Calculated properties

At the r2SCAN meta-GGA level, the Sn_In-C_P associate in zinc-blende indium phosphide (charge 0, atom: Sn with 1 C at 2.18 Å and 3 P at 2.57 Å, part of the defect) shows a Bader charge of Sn (ground state) of 1.15 e.

At the r²SCAN on r²SCAN+rVV10 geometries level, a Sn atom (in C5H15N2O3Sn; bonded to O and 2 N, and to O of the surface) of the adsorbed product of the step O-SnMe(NMe2)2* + O3 → O-Sn(NMe2)2(OOOMe)* (earlier: SnMe(NMe2)3 binds at O-H and loses NMe2 as HNMe2) on α-cristobalite SiO2(101) with 4.9 single silanols per nm² (coverage 0.61 per nm²) (remark: the product may have lower forms) shows a Bader charge of Sn (ground state) of 2.23 e, a Bader charge of Sn (with the core hole, counting its charge) of 2.45 e and an adsorbate's gain of Bader electrons with the core hole (which overstates the charge transfer) of 0.19.

According to r2SCAN meta-GGA, an extra Sn atom in amorphous ZrO2 (charge +4, mean over cells' lowest sites) (remark: a learned potential made the glass) has a Bader charge of Sn of 2.56 e and a net spin moment of 0.0 μB.

At the r2SCAN meta-GGA level, Sn diffusion via vacancies in rhodium aluminide (RhAl) (Pm-3m) (from substitutional Sn on the Rh sublattice plus an Rh vacancy, the most stable pair having Sn on an Al site) shows a Bader charge of Sn (in the lowest state) of 0.26 e, a magnetic moment of Sn (in the lowest state) of 0 μB, a relaxation volume (in the lowest state) of 6.6 Å³, a shortest Sn-Rh distance (in the lowest state) of 2.59 Å and a shortest Sn-Al distance (in the lowest state) of 2.75 Å.

At the r2SCAN meta-GGA level, the Sn_Ga-Be_Ga associate in wurtzite gallium nitride (P6_3mc) (charge 0, atom: Sn with 4 N at 2.03 to 2.08 Å, part of the defect) shows a Bader charge of Sn (ground state) of 1.99 e.

According to r²SCAN on r²SCAN+rVV10 geometries, a surface Sn atom (bonded to 5 O, and to O of the adsorbate; 1.4 Å below the adsorbate-free surface's top heavy atom; one of 2 alike) beside reacted acetylacetone (enol) (split into C5H7O2 (on Sn) and H (on O)) on bare r-SnO2(110) (rutile phase) (adsorbate coverage of 0.78 per nm²) (remark: other products may be lower) has a Bader charge of Sn (ground state) of 2.59 e and a Bader charge of Sn (with the core hole, counting its charge) of 2.89 e.

According to r2SCAN meta-GGA, a single additional Sn atom in TiTaN2 (I4_1/amd) (ordered alloy, kick-out configuration on the N site) has a Bader charge of Sn of -0.78 e, a magnetic moment of Sn of 0 μB, a relaxation volume of 33.5 Å³, a shortest Sn-Ti distance of 2.43 Å, a shortest Sn-Ta distance of 2.52 Å and a shortest Sn-N distance of 2.57 Å.

According to r2SCAN meta-GGA, Sn_i in amorphous Ta2O5 (total charge +2, sample mean over the set of cells) (remark: a learned potential made the glass) has a Bader charge of Sn (at the transition state of migration) of 1.49 e, a net spin moment (at the transition state of migration) of 0.0 μB, a distance from Sn to its nearest atom (at the transition state of migration) of 2.04 Å and a strain energy of the glass (at the transition state of migration) of 3.37 eV.